Task: estimate the HSEsol result for ordered MgS₀.₅Se₀.₂₅Te₀.₂₅ in P4̄m2, No. 115.
Answer: calculated band gap 2.35 eV

Q: What does HSE06+D3(BJ) give for gold(III) bromide in P2₁/c, No. 14 (on the lattice of AuCl3)?
A: The electron effective mass is 0.71 m_e.

Task: estimate the PBEsol result for AgPt₆Sc in P4/mmm, No. 123 (+1.6% biaxial strain in the (001) plane).
Answer: volume 15.6 Å³/atom

Task: estimate the r2SCAN result for ordered Ba₀.₅Sr₀.₅Nb₂O₆ in P2/m, No. 10.
Answer: electron effective mass 0.87 m_e

Task: estimate the PBEsol result for In8GaSi in P1.
Answer: formation energy 0.09 eV/atom

Q: What does HSE06 give for AgInGa5 in P4/mmm (+2.4% biaxial strain in the (110) plane)?
A: The density of states within about 0.2 eV of the Fermi level is 0.262 states/eV per atom and the mean in-plane stress, positive in tension is 1.483 GPa.

Task: estimate the r2SCAN result for PbCu₂BeTe₄ in I4̄, No. 82.
Answer: density of states within about 0.2 eV of the Fermi level 0.252 states/eV per atom

Task: estimate the rVV10 result for TiSHI in R3m.
Answer: extinction coefficient at 193 nm 1.003

Q: What does MACE-MPA-0 (machine-learned potential) give for ordered InO₃Br₀.₅Cl₀.₅ in R3m, No. 160 (remark: without LO-TO splitting)?
A: The highest zone-center phonon is 883 cm-1.

Q: What does PBEsol give for copper aluminum ditelluride in Pmn2₁, No. 31?
A: The lattice constant a is 4.273 Å, the lattice constant b is 8.467 Å, the lattice constant c is 5.982 Å, the density is 5.305 g/cm³ and the mean distance to the nearest neighbour is 2.549 Å.
In the lab, CuAlTe2 (chalcopyrite, I-42d) shows a density of 5.5 g/cm³.

Task: estimate the MACE-MPA-0 (machine-learned potential) result for BiRuSr₂O₆ in Fm3̄m, No. 225.
Answer: volume 15.2 Å³/atom

Q: What does r2SCAN+rVV10 give for GaAgP₂Se₆ in P3̄1c, No. 163?
A: The calculated band gap is 0.87 eV.
Experiment gives GaAgP2Se6 (β, trigonal) a band gap of 1.91 eV.